Computed values

formula  symmetry  method  magnetic ions' share of the states at the poorer edge of the gap by DMFT, taken as 0 if there is no gap or a wide band sets it [%]
YCrN2  Pnma  PBEsol+DMFT at 600 K  0.00